{"compound": "Cs₄Sn₂BrCl₃I₄", "space_group": "C2/m", "method": "PBEsol", "volume [Å³/atom]": 42.1}